Computed values

crystal, case, functional, remark, log10 of the uptake rate on Ru(0001) over that on hydroxylated cristobalite (150 °C), log10 of the uptake rate on Ru(0001) over that on hydroxylated cristobalite (250 °C), log10 of the uptake rate on Ru(0001) over that on hydroxylated cristobalite (350 °C)
bare Ru(0001) versus α-cristobalite SiO2(101) with 4.9 single silanols per nm², "initial uptake of bis(ethylcyclopentadienyl)ruthenium after the inhibitor (dimethylamino)trimethylsilane (100 Pa; a full layer wherever it stays), precursor supplied at 10 Pa", transition-state theory on optB88-vdW//r2SCAN+rVV10 (no better than guessing on published processes), "r2SCAN+rVV10 missed its lab check on sticking probabilities; first steps on ideal surfaces, not a film's selectivity; this approach missed its lab check on selectivity; uptake on Ru(0001) is rough; uptake on hydroxylated cristobalite may be too high", 39.1, 31.9, 27.1